Calculated properties

* 4H-SiC [P63mc], vanadium (V, which isn't a vacancy) on Si's site, in its lowest form at each charge: r2SCAN (remark: not checked against measurements) acceptor ionization energy (−/0) 1.75 eV, pressure coefficient of the (0/-1) transition level relative to the valence band maximum 14 meV/GPa, pressure derivative of the (0/-1) level depth below the conduction-band minimum -12 meV/GPa
* tetragonal MgF$_2$, Ag in an interstitial position: r²SCAN with HSE06 band edges (remark: a lower state may be missing; less sure for a partly filled d or f shell; the host's gap may be too narrow; the guest may have taken a host atom's site) (−/+) level relative to the valence band maximum 7.26 eV, (−/+) level's depth below the conduction band minimum 2.21 eV
* Al$_2$SbAs [P$\bar{4}$m2], substitutional Cl on the Sb site, ordered alloy: HSE06 (remark: spin-orbit coupling matters here, and is left out) (0/2+) level relative to the valence band maximum 0.60 eV, (0/2+) level's depth below the conduction band minimum 0.74 eV
* hexagonal GaN, Li–Mn complex ($\mathrm{Li_{i}}$–$\mathrm{Mn_{Ga}}$), most stable geometry for each charge state: HSE06 (remark: not checked against measurements) (0/+) level relative to the valence band maximum 1.14 eV, pressure coefficient of the (+1/0) transition level relative to the valence band maximum 13 meV/GPa, pressure derivative of the (+1/0) level depth below the conduction-band minimum 25 meV/GPa
* substitutional phosphorus on the sulfur sublattice of an unsupported 2H-MoS$_2$ monolayer at 2% tensile biaxial strain: HSE06 (remark: the carrier is lower when delocalised; such values missed their lab check) (0/+) level relative to the valence band maximum -0.32 eV, donor ionization energy (0/+) 2.07 eV, (+1/0) charge transition level relative to the vacuum level -6.60 eV
* MgO [Fm-3m], Ti on Mg's site, net spin 0 μB at charge +2 and 1 μB at charge +1: HSE06 (+/2+) level relative to the valence band maximum 3.07 eV, (+/2+) level's depth below the conduction band minimum 3.47 eV
* alpha-quartz GeO2 [P3121], Co on Ge's site: HSE06 (remark: less sure for a partly filled d or f shell; the host's gap may be too narrow; this method missed its lab check) acceptor ionization energy (−/0) 2.76 eV, (−/0) level's depth below the conduction band minimum 2.82 eV, (2−/−) level relative to the valence band maximum 5.13 eV, (2−/−) level's depth below the conduction band minimum 0.46 eV
* zinc-blende GaAs, substitutional Sn on the As site, overall spin moment 1 μB when the defect charge is 0, 0 μB when it is -1: DD-r²SCAN acceptor ionization energy (−/0) 0.26 eV, (−/0) level's depth below the conduction band minimum 1.09 eV [experiment: GaAs (F-43m): defect level above the valence band = 171 meV, or 0.171 eV (for Sn, acceptor on As site), defect level above the valence band = 167 meV, or 0.167 eV (for Sn, acceptor, As site)]
* PbZrO3 [Pbam], Ag on Zr's site: HSE06 (remark: less sure for a partly filled d or f shell; a charge may not be stable; the host's gap is unsure) acceptor ionization energy (−/0) 0.29 eV, (−/0) level's depth below the conduction band minimum 3.63 eV
* interstitial O in amorphous In-Ga-Zn oxide (In:Ga:Zn = 2:3:1), at a site where it rests at charge 0 as a peroxide ion, with O bonded to In at 2.11 Å, In at 2.17 Å, and O bonded to In at 2.12 Å, In at 2.12 Å: r2SCAN (remark: a learned potential made the glass; not checked against measurements, and a related check on crystals missed; one site in one model; includes a lasting rearrangement of the glass) (2−/0) level relative to the valence band maximum 0.20 eV
* InAl3P4 [P-43m], interstitial Zn, an ordered alloy: HSE06 (remark: a lower state may be missing; a less sure level; may be too deep; a charge may not be stable; the host's gap may be too narrow; this method missed its lab check) (+/2+) level relative to the valence band maximum 1.73 eV, (+/2+) level's depth below the conduction band minimum 0.67 eV, (0/+) level relative to the valence band maximum 1.90 eV, donor ionization energy (0/+) 0.51 eV
* interstitial Au in amorphous La$_2$O$_3$, lowest-energy site per supercell, averaged over supercells: PBEsol on r²SCAN geometries (remark: not checked against measurements; a learned potential made the glass) (−/+) level relative to the valence band maximum 1.77 eV
* β-Ga$_2$O$_3$, Au in an interstitial position: r²SCAN with HSE06 band edges (remark: a lower state may be missing; spin-orbit coupling matters here, and is left out; less sure for a partly filled d or f shell; a charge may not be stable; the host's gap may be too narrow) (−/+) level relative to the valence band maximum 4.15 eV, (−/+) level's depth below the conduction band minimum 0.04 eV
* YAG (Y$_3$Al$_5$O$_{12}$), substitutional Re on the Al site, lattice site of multiplicity 16 and Wyckoff letter a, bonded to 6 O, bond lengths averaging 1.92 Å: DD-RSH-CAM (remark: spin-orbit coupling matters here, and is left out; less sure for a partly filled d or f shell; the host's gap may be too wide) (2−/0) level relative to the valence band maximum 7.04 eV, (2−/0) level's depth below the conduction band minimum 1.04 eV
* InAl3As4 [P-43m], C on As's site, an ordered alloy: r²SCAN with HSE06 band edges + a hydrogenic model with r²SCAN's band mass (remark: this method missed its lab check) acceptor ionization energy (−/0) 0.09 eV, (−/0) level's depth below the conduction band minimum 2.06 eV
* m-ZrO$_2$, N in an interstitial position, overall spin moment 0 μB when the defect charge is -1, 1 μB when it is -2: DD-r²SCAN (remark: one charge is never the lowest (negative U)) (2−/−) level relative to the valence band maximum 4.80 eV, (2−/−) level's depth below the conduction band minimum 1.21 eV
* sapphire (Al$_2$O$_3$), W in an interstitial position, overall spin moment 0 μB when the defect charge is +4, 1 μB when it is +3: HSE06 (remark: the same atoms are lower as another defect; one charge is never the lowest (negative U); the spin is unsure; it has rearranged away from the named sites) (3+/4+) level relative to the valence band maximum 3.13 eV, (3+/4+) level's depth below the conduction band minimum 4.99 eV
* cubic Sc2O3 [Ia-3], Bi on Sc's site, on the 8a site with 6 O neighbours at a mean 2.12 Å: G0W0@r²SCAN + r²SCAN relaxation energies (remark: spin-orbit coupling matters here, and is left out; the host's gap may be too narrow; not converged with the cell's size; not checked against measurements) (0/2+) level relative to the valence band maximum 2.04 eV, (2−/0) level relative to the valence band maximum 5.28 eV
* tetragonal PbTiO$_3$, substitutional Mn on the Pb site: HSE06 (remark: less sure for a partly filled d or f shell; the host's gap is unsure; this method missed its lab check) (0/+) level relative to the valence band maximum 1.59 eV, donor ionization energy (0/+) 1.53 eV, acceptor ionization energy (−/0) 2.91 eV, (−/0) level's depth below the conduction band minimum 0.21 eV
* diamond cubic Si [Fd$\bar{3}$m], Li–Au complex ($\mathrm{Li_{i}}$–$\mathrm{Au_{Si}}$), most stable geometry for each charge state: r2SCAN (remark: the spin is unsure) (0/+) level relative to the valence band maximum 0.11 eV, pressure coefficient of the (+1/0) transition level relative to the valence band maximum -5 meV/GPa, pressure derivative of the (+1/0) level depth below the conduction-band minimum -13 meV/GPa
* Ni interstitial in a-SiOCN with 11% H, lowest-energy site per supercell, averaged over supercells: PBEsol on r²SCAN geometries (remark: not checked against measurements; the glass is a bond-switching model) (0/+) level relative to the valence band maximum 0.64 eV
* zinc-blende AlP, substitutional Rh on the Al site: DD-RSH-CAM (remark: less sure for a partly filled d or f shell; a charge may not be stable) (+/2+) level relative to the valence band maximum 0.13 eV, (+/2+) level's depth below the conduction band minimum 2.36 eV
* HfSiO4 [I41/amd], interstitial Co: HSE06 (remark: a lower state may be missing; less sure for a partly filled d or f shell; the host's gap may be too narrow; this method missed its lab check) acceptor ionization energy (−/0) 5.95 eV, (−/0) level's depth below the conduction band minimum 1.29 eV, (2−/−) level relative to the valence band maximum 6.43 eV, (2−/−) level's depth below the conduction band minimum 0.82 eV, (3−/2−) level relative to the valence band maximum 6.67 eV, (3−/2−) level's depth below the conduction band minimum 0.58 eV
* zinc-blende ZnS, substitutional As on the Zn site: r²SCAN with HSE06 band edges (remark: a charge may not be stable; an unsure finite-size correction; the host's gap may be too narrow) (2+/3+) level relative to the valence band maximum 0.00 eV, (2+/3+) level's depth below the conduction band minimum 3.37 eV